Ag<sub>4</sub>Ba<sub>2</sub>SrCaBi<sub>4</sub> (No. 12)
functional: r²SCAN
average Ag-site bond length (7 nearest neighbors): 3.225 Å